Simulation summary

When La2InGaO6 (space group P21/c) (at a temperature of 600 K) is calculated with r²SCAN, the phonon thermal conductivity is 2.4 W/m-K, the κ_lat without phonon-isotope scattering is 2.4 W/m-K, the lattice thermal conductivity at a grain size of 100 nm is 2.0 W/m-K, the lattice contribution to the thermal diffusivity is 0.79 mm²/s, the C_V/V is 3.03 MJ/(m³ K) and the heat-capacity-weighted anharmonic phonon linewidth as a percentage of frequency is 7.0. When In2IrO6 (space group Pnnm) (at 300 K) is calculated with r²SCAN, the lattice thermal conductivity (κ_l) along [100] is 4.3 W/m-K, the lattice thermal conductivity along the b axis is 7.5 W/m-K and the lattice part of the thermal conductivity along c is 6.2 W/m-K.